Simulation summary

Within DFT (PBE), a (100)-oriented In3P2Sb surface [I-4m2] (6.6 Å film) is found to have an electron affinity χ of 4.44 eV.
Within HSE06@PBE, a (100)-oriented TlGaSe2 surface [I4/mcm] (7.8 Å film) is found to have an electron affinity χ of 4.79 eV.
Within r²SCAN+D3(BJ)-ATM, a (010)-oriented β-TaNO surface [P2_1/c] (10.1 Å film) is found to have an electron affinity χ of 2.26 eV.
a (11-20)-oriented MgZn2Te3 surface [P3m1] (8.9 Å film) was studied in vdW-DF-cx, where its electron affinity χ equals 3.25 eV.
The neutral Va_O defect (3-fold site) in a sheet of PdSeO3 (20-atom cell) was studied in DFT (PBE) (remark: doubtful), where its electron affinity χ equals 4.79 eV.
A nanosheet of BiSbTe3 [R3m] (3 layers) was studied in HSE06@PBE (remark: doubtful), where its electron affinity χ equals 4.27 eV.
Within PBE0@PBE, a (010)-oriented ordered Sn0.5Si0.5O2 surface [Cmmm] (6.4 Å film) is found to have an electron affinity χ of 5.17 eV.
Within vdW-DF-cx, the (110) surface of Ge2N2O [Cmc21] (14.8 Å film) is found to have an electron affinity χ of 4.53 eV.
The (11-20) surface of 15R-ZnS [R3m] (3.8 Å film) was studied in DFT-LDA, where its electron affinity χ equals 3.18 eV. Experimentally, ZnS (phase not stated) has an electron affinity of 3.9 eV (300 K).
a (010)-oriented ordered Sn0.5Ge0.5O2 surface [Cmmm] (13.1 Å film) was studied in DFT (PBEsol), where its electron affinity χ equals 6.51 eV.
Within rev-vdW-DF2, a nanosheet of BN [P-6m2] (1 layer) is found to have an electron affinity χ of 1.68 eV. As measured, BN (cubic, F-43m) has an electron affinity of -0.3 eV.
a (11-20)-oriented ordered Sn1.5Ge0.5C surface [P3m1] (3.8 Å film) was studied in DFT (PBEsol), where its electron affinity χ equals 4.15 eV.
A nanosheet of ordered In0.5Ga0.5S [R3m] (2 layers) was studied in HSE06@PBE (remark: doubtful), where its electron affinity χ equals 3.96 eV.
Within PBE+D3(BJ), a nanosheet of AsSbSTe2 (under +1.5% of biaxial strain in its plane) (remark: doubtful) is found to have an electron affinity χ of 5.31 eV.
The (010) surface of Ca2PbO4 [Pbam] (19.8 Å film) was studied in DFT (PBE), where its electron affinity χ equals 3.59 eV.
Within PBE0@PBE, the (010) surface of ZrS2 [P21/c] (9.5 Å film) is found to have an electron affinity χ of 2.54 eV.